According to BEEF-vdW on rev-vdW-DF2 geometries, an ordered monolayer of the thiol C11H25NS (R-SH → RS* + ½ H2, R = 11-aminoundecyl) on bare Ir(111) surface (surface density 4.49 molecules per nm², 2 in each cell) (remark: this kind of calculation missed its lab check; such changes were mostly too negative) has a work function shift ΔΦ on coating of -2.18 eV.